First-principles data

Formula; Space group; Theory; Result
Hf₂ZrZnN; Cmcm; DFT (r2SCAN); bulk modulus B_0 155 GPa
scheelite-type BaMoO4; I41/a; r2SCAN+U; "G 26 GPa; Young modulus 68 GPa"